First-principles data

unsupported ultrathin film of rutile-phase SnO2 (P42/mnm) consisting of 6 cation planes parallel to (110), dopants in the middle layers: 1 Ge for Sn in a bare 2×1 cell of 43 Å² / PBEsol on r²SCAN+rVV10 geometries (remark: not checked against measurements) / solution energy (taking up rutile GeO2 and giving off rutile SnO2) 0.457 eV per Ge / absolute difference in vacuum-level step between the doped and undoped films 0.07 eV